Calculated properties

parallel bilayer of MgCl2 with its upper layer shifted 5/6 of the cell's long diagonal from AbC CaB stacking, sites lettered from the bottom, anions upper-case, AbC AbC at 1/3 by r2SCAN+rVV10 (remark: not checked against measurements) -> relative energy with respect to AbC AbC stacking 28.72 meV per unit cell, interlayer distance between facing atomic planes 3.456 Å
parallel bilayer of MgCl2 on PtS2 with its upper layer shifted 7/12 of the cell's long diagonal from AbC CaB stacking, commensurate cell strained to a common lattice, A/B/C lettering from the lowest plane up, upper case for anions, AbC AbC at a shift of 1/3 by r2SCAN+rVV10 (remark: not checked against measurements) -> relative energy with respect to AbC AbC stacking 5.78 meV per unit cell, interlayer distance between facing atomic planes 3.191 Å, electrostatic potential difference (vacuum above minus vacuum below) 126.2 mV
bilayer of HfSSe (S-Hf-Se from the bottom) midway between AbC AbC and AbC BcA stacking, site letters run upward through the stack, cations lowercase and anions uppercase by optB86b-vdW (remark: not checked against measurements; sensitive to the choice of valence shells) -> relative energy with respect to AbC AbC stacking 26.86 meV per unit cell, interlayer distance between facing atomic planes 3.161 Å
bilayer PbBr2 in the CdI2 structure, parallel, AbC BcA stacked, site letters run upward through the stack, cations lowercase and anions uppercase by DFT (LDA) (remark: not checked against measurements) -> relative energy with respect to AbC AbC stacking 2.44 meV per unit cell, interlayer distance between facing atomic planes 2.802 Å, rigid-layer shear mode frequency 13.8 cm⁻¹, rigid-layer LBM frequency 24.2 cm⁻¹
PtSSe on SnS2 with the Se plane at the interface (Se-Pt-S upward), midway between AbC AbC and AbC BcA stacking, atomic planes listed from the bottom, A/B/C for anions, layers strained to share one in-plane unit cell by optB86b-vdW (remark: not checked against measurements; sensitive to the choice of valence shells) -> relative energy with respect to AbC AbC stacking 18.53 meV per unit cell, interlayer distance between facing atomic planes 3.086 Å